{"formula": "O split-off from the MoO2(acac)2 adsorbate, leaving MoO(acac)2* and O*, on Mo(321) precoated with 5.4 Si per square nanometre", "case": "1.67 nm² cell, acac: acetylacetonate", "xc": "r2SCAN+rVV10//rev-vdW-DF2", "remark": "the same calculation in rev-vdW-DF2 missed its lab check on clean surfaces' barriers", "forward barrier Ea,fwd, referenced to the adsorbed reactant [eV]": 0.17, "transition-state energy relative to the gas-phase reactant [eV]": -4.33}